Within HSE06, InGeS (P4/nmm, tetragonal) is found to have a mean atomic volume of 21.1 Å^3/atom.